Within Boltzmann equation in r²SCAN, with Sn's mass set to 28, ZrSnO4 (Cmmm, No. 65) (temperature: 300, mass of: Sn, mass: 28.0) is found to have a mean lattice thermal conductivity at 300 K by the Boltzmann equation in r2SCAN, with one element's mass changed of 31.48 W/(m K), a lattice thermal conductivity in its best direction at 300 K by the Boltzmann equation in r2SCAN, with one element's mass changed of 45.76 W/(m K), a lattice thermal conductivity in its worst direction at 300 K by the Boltzmann equation in r2SCAN, with one element's mass changed of 22.81 W/(m K), a ratio of the best direction's lattice thermal conductivity to the worst's at 300 K by the Boltzmann equation in r2SCAN, with one element's mass changed of 2.01, a mean lattice thermal conductivity with one isotope of each element at 300 K by the Boltzmann equation in r2SCAN, with one element's mass changed of 32.31 W/(m K) and a mean width of the phonons, as a share of their frequency, at 300 K by the Boltzmann equation in r2SCAN, with one element's mass changed of 1.08 %. Within a thermal average over PBEsol's bands (fitted to HSE06's, with spin-orbit coupling), zinc-blende GeSi is found to have a holes' conductivity mass on HSE06's bands of 0.318 mₑ. TlGaGeSiO6 (I4_1/a, No. 88) was studied in r2SCAN, where its density equals 4.95 g/cm³, its energy above competing phases equals 1 meV/atom and its cohesive energy equals 5.17 eV/atom. Within HSE06, Rb4Si5O12 (P4_2/n, No. 86) is found to have a calculated least direct gap of 6.28 eV and a calculated band gap with spin-orbit coupling of 6.28 eV. Within r2SCAN, aluminum nitride (AlN) (Pbam, No. 55) is found to have a formation energy of -1.62 eV per atom. When AlN (hexagonal, P63mc) is measured, the formation enthalpy is -75.6 kcal/mol (298 K). Zr3Ti2Pt3 (P63/mcm) was studied in r2SCAN, where its shear modulus equals 66.6 GPa and its Young's modulus equals 176 GPa. PtTe (R-3m) was studied in r²SCAN+D4, where its bulk modulus equals 50 GPa. SiO(SeO3) (C2/m) was studied in derived from HSE06, and from the Bethe-Salpeter equation (on r²SCAN's bands, from G0W0's gap), with any spin-orbit correction, where its photon energy of the first bright exciton, with its try's spin-orbit shift equals 5.19 eV. ScZr2B4C (R-3m, No. 166) was studied in phonons alone in r²SCAN, at 300 K, where its mean free path of electrons at 300 K in r2SCAN equals 16.9 nm. Within r2SCAN, CaGeN2 (P4_12_12, No. 92) is found to have an electronic permittivity of 5.10, a lowest optical vibration at Γ of 54 cm⁻¹ and a highest vibration at Γ, with the longitudinal shift of 829 cm⁻¹. Within r2SCAN, Mg2AgB3 (P-3m1, No. 164) is found to have a lowest plasma frequency of any direction of 3.04 eV, a highest plasma frequency of any direction of 5.53 eV, a root-mean-square Fermi velocity of 7.35 10⁵ m/s, a resistivity times mean free path of 16.0 10⁻¹⁶ Ω m², a resistivity times mean free path, along the best axis of 12.5 10⁻¹⁶ Ω m² and a resistivity times mean free path, along the worst axis of 35.6 10⁻¹⁶ Ω m². Within r2SCAN, Pt2AgCd (I4/mmm, No. 139) is found to have a formation energy of -0.22 eV per atom.